Crystal  System  Functional  Remark  Adsorption energy of the reacted state relative to the gas-phase molecule (negative if exothermic) [eV]
ZnEt2 adsorbed on GaN(0001), with H on three in four of the top Ga atoms  coverage 0.95 per nm², reacted: split into ZnC2H5 (on H) and C2H5 (on Ga), 1 Zn-C bond opened  rev-vdW-DF2//r2SCAN+rVV10  not checked against measurements; the slab has an unscreened polarization field; other products may be lower  -1.89